## EtOH adsorbed on bare monoclinic ZrO2(001), molecularly adsorbed at 0.93 per nm²
r2SCAN+rVV10 results
remark: the surface is metastable, as it has a lower form; at best metastable, as a reacted form is lower in r2SCAN+rVV10
q_ads (Bader, net): 0.03 e
ΔE_vac on adsorption: -0.82 eV

## Al(C2H5)3 adsorbed on Al-terminated Al3Ta(110) precovered with 7.2 Cl per nm², 1.4 nm² cell
rev-vdW-DF2 results
remark: the surface itself rearranges; the layer rearranges into a lower form than its reference; may include a further rebuilding of the surface
total net Bader charge summed over the adsorbate atoms: 0.01 e
change in work function due to adsorption: 0.20 eV
maximum harmonic vibrational wavenumber of the adsorbate: 2981 cm-1

## CH₂OH on the (211) surface of iridium precovered with 1.8 CH₂CHCH₂ species per nm², cell cross-section 1.09 nm^2
rev-vdW-DF2 results
total net Bader charge summed over the adsorbate atoms: -0.12 e
change in work function due to adsorption: -0.06 eV
maximum harmonic vibrational wavenumber of the adsorbate: 3325 cm-1

## Hf(NMe2)4 adsorbed on GaAs(100)-(2×2), ending in As-S pairs, molecularly adsorbed at 0.78 per nm²
r2SCAN+rVV10 results
remark: a bond of the surface opens
q_ads (Bader, net): 0.23 e
ΔE_vac on adsorption: -1.16 eV

## BH2 adsorbed on Rh(211) precovered with 1.7 acac per nm², 1.78 nm² cell, acac: acetylacetonate
rev-vdW-DF2 results
remark: an adsorbed state may be short-lived
total net Bader charge summed over the adsorbate atoms: -0.05 e
change in work function due to adsorption: 0.02 eV
maximum harmonic vibrational wavenumber of the adsorbate: 1793 cm-1

## CH₃N(CH₃)CH₂C(CH₂)O on the Ni/Si-terminated NiSi(010) surface (b < a < c setting)
rev-vdW-DF2 results
total net Bader charge summed over the adsorbate atoms: -1.62 e
work function change upon adsorption at one adsorbate per 1.16 nm²: -1.16 eV
maximum harmonic vibrational wavenumber of the adsorbate: 3074 cm-1

## NH₃ on the (321) surface of molybdenum precovered with 1.2 C₆H₆ species per nm², cell cross-section 1.67 nm^2
rev-vdW-DF2 results
total net Bader charge summed over the adsorbate atoms: 0.03 e
change in work function due to adsorption: -0.35 eV
maximum harmonic vibrational wavenumber of the adsorbate: 3430 cm-1

## SiCl₃OH adsorbate on Si-terminated Mo₃Si(110) bearing 11.8 O atoms nm⁻², cell cross-section 1.35 nm^2
rev-vdW-DF2 results
remark: the surface itself rearranges; it may split as it lands; the layer has a lower arrangement that the search missed
total net Bader charge summed over the adsorbate atoms: 0.00 e
change in work function due to adsorption: -0.75 eV
maximum harmonic vibrational wavenumber of the adsorbate: 2573 cm-1

## SiH4 adsorbed on Si-terminated MnP-type RhSi(011) (axes b < a < c) precovered with 4.4 PF3 per nm², 1.58 nm² cell
rev-vdW-DF2 results
remark: an adsorbed state may be short-lived; it may split as it lands
total net Bader charge summed over the adsorbate atoms: 0.03 e
change in work function due to adsorption: -0.02 eV
maximum harmonic vibrational wavenumber of the adsorbate: 2186 cm-1

## SiH2(NEt2)2 adsorbed on a free monolayer of h-BN, molecularly adsorbed at 0.74 per nm²
r2SCAN+rVV10 results
q_ads (Bader, net): -0.01 e
ΔE_vac on adsorption: 0.26 eV

## CH₃CH(CH₃)O/Pt(111)
rev-vdW-DF2 results
total net Bader charge summed over the adsorbate atoms: -0.32 e
work function change upon adsorption at one adsorbate per 1.29 nm²: -0.74 eV
maximum harmonic vibrational wavenumber of the adsorbate: 3018 cm-1

## hydrogen adatom on Si-terminated MoSi₂(112) (tetragonal) bearing 1.8 preadsorbed C₆H₆ groups per square nanometre, cell cross-section 1.65 nm^2
rev-vdW-DF2 results
remark: an adsorbed state may be short-lived
total net Bader charge summed over the adsorbate atoms: -0.64 e
change in work function due to adsorption: 0.06 eV
maximum harmonic vibrational wavenumber of the adsorbate: 1950 cm-1

## I adatom on Ru(0001) already carrying 9.8 CO species/nm², cell cross-section 1.02 nm^2
rev-vdW-DF2 results
total net Bader charge summed over the adsorbate atoms: 0.04 e
change in work function due to adsorption: -0.38 eV
maximum harmonic vibrational wavenumber of the adsorbate: 138 cm-1

## Ti(N(CH3)2)2Cl2 adsorbed on Al-terminated γ-TiAl(110) precovered with 17.5 Al per nm², cell cross-section 1.37 nm^2
rev-vdW-DF2 results
total net Bader charge summed over the adsorbate atoms: -1.74 e
change in work function due to adsorption: -0.60 eV
maximum harmonic vibrational wavenumber of the adsorbate: 3028 cm-1

## SiH2I adsorbed on Si-terminated TaSi2(10-12) precovered with 3.9 N(CH3)2 per nm², 1.53 nm² cell
rev-vdW-DF2 results
remark: the surface itself rearranges; the layer rearranges into a higher form than its reference, and a lower one may exist; an adsorbed state may be short-lived
total net Bader charge summed over the adsorbate atoms: -0.78 e
change in work function due to adsorption: 0.34 eV
maximum harmonic vibrational wavenumber of the adsorbate: 1541 cm-1

## atomic Co adsorbed on Co/Si-terminated CoSi(100) precovered with 12.8 Si per nm², cell cross-section 1.17 nm^2
rev-vdW-DF2 results
remark: the surface itself rearranges
total net Bader charge summed over the adsorbate atoms: -0.67 e
change in work function due to adsorption: 0.05 eV
maximum harmonic vibrational wavenumber of the adsorbate: 296 cm-1